Simulation summary

Si(100)-(2×1) surface with every surface dimer terminated by one F per atom, etch step (*Si)SiF3 + F(g) → *Si• + SiF4(g) (F• breaking the last Si-Si back bond; once the site has reacted with 2 F2; Ge in place of one of the site's Si neighbours), 1.18 nm² supercell
functional: r²SCAN+rVV10
remark: this method missed its lab check on barriers; no saddle was found; semilocal DFT tends to lower or remove radicals' barriers
forward activation energy, relative to the initial state (IS): 0.00 eV

a free-standing (100) film of 6 cation layers cut from antipolar orthorhombic (Pbca) HfO2, indexed on a 10.0 × 5.2 × 5.0 Å cell, with 1 HCl taken up on each face per 26 Å² cell
functional: r²SCAN+rVV10
remark: not checked against measurements
average M–OH bond length for surface OH coordinated to 2 cations: 2.08 angstrom
average q_Bader of surface OH bound to 2 cations: -0.66 e